When AgPdY4 [F-43m] is calculated with r2SCAN, the nearest neighbours (Y–Pd) is 2.86 Å, the nearest neighbours (Ag–Ag) is 3.17 Å and the nearest neighbours (Y–Ag) is 3.22 Å. We ran r²SCAN+rVV10 on BaFLaSe2 [P4/nmm] and found that its nearest neighbours (Ba–F) is 2.64 Å and its nearest neighbours (La–Se) is 2.72 Å. We ran r2SCAN on CrPt5Sb [P4/mmm] and found that its nearest neighbours (Pt–Sb) is 2.70 Å and its nearest neighbours (Cr–Pt) is 2.77 Å. When AcCsI6Tl2 [R3] is calculated with r²SCAN+rVV10, the nearest neighbours (Ac–I) is 3.26 Å, the nearest neighbours (Tl–I) is 3.41 Å and the nearest neighbours (Cs–I) is 3.74 Å. When Fe4P2Th [Pnnm] is calculated with r2SCAN, the nearest neighbours (Fe–P) is 2.26 Å, the nearest neighbours (Fe–Fe) is 2.42 Å and the nearest neighbours (Th–P) is 2.95 Å. When Au3In4Sr [P4/mmm] is calculated with r2SCAN, the nearest neighbours (Au–Au) is 2.71 Å, the nearest neighbours (Au–In) is 2.82 Å and the nearest neighbours (Sr–Au) is 3.50 Å. When ordered Cs0.5Na0.5AlI4 [P-3] is calculated with r²SCAN+rVV10, the nearest neighbours (Al–I) is 2.54 Å, the nearest neighbours (Na–I) is 3.16 Å and the nearest neighbours (Cs–I) is 4.23 Å. We ran r2SCAN on Ca2SrZn [Pnma] and found that its nearest neighbours (Ca–Zn) is 3.12 Å and its nearest neighbours (Sr–Zn) is 3.25 Å. We ran r2SCAN on Ni4PtTi [P6/mmm] and found that its nearest neighbours (Ni–Ni) is 2.34 Å and its nearest neighbours (Ti–Pt) is 2.54 Å. When AlMgO4Sc [R3m] is calculated with r2SCAN, the nearest neighbours (Al–O) is 1.85 Å, the nearest neighbours (Mg–O) is 1.95 Å and the nearest neighbours (Sc–O) is 2.13 Å. We ran r2SCAN on ordered Ba3Mg0.5Zn0.5 [I4/mmm] and found that its nearest neighbours (Ba–Mg) is 3.65 Å, its nearest neighbours (Ba–Zn) is 3.65 Å and its nearest neighbours (Ba–Ba) is 3.99 Å. We ran r²SCAN+U on F12FeH3K4Na2 [P2] and found that its nearest neighbours (H–F) is 1.12 Å, its nearest neighbours (Fe–F) is 1.93 Å, its nearest neighbours (Na–F) is 2.21 Å and its nearest neighbours (K–F) is 2.74 Å. When La3SbSe2 [P-3m1] is calculated with r²SCAN+rVV10, the nearest neighbours (La–Se) is 3.07 Å and the nearest neighbours (La–Sb) is 3.19 Å. We ran r2SCAN on B36CCa3Si9 [R3m] and found that its nearest neighbours (B–C) is 1.63 Å, its nearest neighbours (B–B) is 1.73 Å, its nearest neighbours (Si–C) is 1.84 Å, its nearest neighbours (Si–B) is 1.96 Å, its nearest neighbours (Si–Si) is 2.35 Å and its nearest neighbours (Ca–B) is 2.77 Å. When ordered BaCd0.5Zn0.5OTe [P3m1] is calculated with r²SCAN+rVV10, the nearest neighbours (Zn–O) is 1.89 Å, the nearest neighbours (Cd–O) is 2.12 Å, the nearest neighbours (Ba–O) is 2.60 Å, the nearest neighbours (Zn–Te) is 2.72 Å and the nearest neighbours (Cd–Te) is 2.80 Å. When CrPS3Te [C2/m] is calculated with r²SCAN+rVV10, the nearest neighbours (P–S) is 2.03 Å, the nearest neighbours (Cr–S) is 2.39 Å and the nearest neighbours (P–Te) is 2.49 Å. We ran r²SCAN+rVV10 on C14H14FeO7 [P21] and found that its nearest neighbours (H–C) is 1.08 Å, its nearest neighbours (C–O) is 1.15 Å, its nearest neighbours (C–C) is 1.41 Å and its nearest neighbours (Fe–C) is 1.76 Å. When CuC10N2H6I4Br2 [P-1] is calculated with r²SCAN+rVV10, the nearest neighbours (C–H) is 1.08 Å, the nearest neighbours (C–N) is 1.33 Å, the nearest neighbours (C–C) is 1.38 Å, the nearest neighbours (Cu–N) is 1.95 Å, the nearest neighbours (C–I) is 2.09 Å and the nearest neighbours (Cu–Br) is 2.48 Å. We ran r²SCAN+rVV10 on C38H38O4 [P-1] and found that its nearest neighbours (H–O) is 0.98 Å, its nearest neighbours (C–H) is 1.08 Å, its nearest neighbours (C–C) is 1.38 Å and its nearest neighbours (C–O) is 1.42 Å. We ran r2SCAN on BaZnGa2Al [I-4m2] and found that its nearest neighbours (Ga–Al) is 2.66 Å, its nearest neighbours (Zn–Ga) is 2.66 Å and its nearest neighbours (Ba–Ga) is 3.42 Å. When Ag2Sc3Zr [P4/mmm] is calculated with r2SCAN, the nearest neighbours (Sc–Ag) is 2.95 Å and the nearest neighbours (Sc–Zr) is 3.20 Å. We ran r2SCAN on Ge2La4Pd [I-42d] and found that its nearest neighbours (La–Pd) is 2.96 Å and its nearest neighbours (La–Ge) is 3.05 Å. We ran r2SCAN on GaLa2NaS5 [Cmc2_1] and found that its nearest neighbours (Ga–S) is 2.28 Å, its nearest neighbours (Na–S) is 2.70 Å and its nearest neighbours (La–S) is 2.82 Å. We ran r2SCAN on Ga2MgRu [Cmcm] and found that its nearest neighbours (Ru–Ga) is 2.53 Å and its nearest neighbours (Mg–Ru) is 2.72 Å.